First-principles data

formula & theory & nearest-neighbor distance from adsorbate Si to surface Si [Å] & d_min(Si–Ni), adsorbate Si to surface Ni [Å] & d_min(C–Si), adsorbate C to surface Si [Å] & longest intra-adsorbate C-C bond length [Å] & d(C–Si) in the adsorbate [Å] \\
\hline
cyclo[C(CH2CH3)(Si)CHCHCHCH] adsorbed on Si-terminated NiSi2(111) & rev-vdW-DF2 & 2.34 & 2.37 & 1.97 & 1.59 & 1.98 \\